First-principles data

[PBEsol] Ga5Al2As7 (#8), Ge replacing Ga (Ge_Ga) (site 2 of 5), substitution level 1/15 (remark: doubtful): ΔE_sub = 1.15 eV
[PBEsol] Ba2CuH6 (#64): density of electronic states g(E) within roughly 0.4 eV on either side of the Fermi level = 0.170 states/eV per atom
[LDA] layered perovskite K2MnF4, (001) surface, slab thickness = 13.1 Å: ionization potential (IP) = 2.37 eV
[PBEsol] WRuP2 (#31): mean atomic volume = 13.7 Å³/atom
[PBE] Sr2TiRuO6 (P4/mmm), La substituting for Sr, 1 in 8 (remark: doubtful: it includes the strain energy of another functional's geometry): ΔE_sub = -1.46 eV
[MACE-MPA-0 (machine-learned potential)] Li2TaNbN4 (C2/m), (010) surface, 4.6 Å film: E_surf = 2.03 J/m^2
[PET-OMat-S (machine-learned potential)] AlB5As6 (#6), neutral B monovacancy (V_B) (site 4 of 5), vs. pure elements, 24 atoms/cell: energy of formation = 1.48 eV
[PBEsol] Ba2ZrTaO6 (#225), neutral Ta monovacancy (V_Ta), 40-atom supercell: average outward relaxation of the first-neighbor shell around the defect = 0.144 Å, largest host-atom relaxation distance = 0.228 Å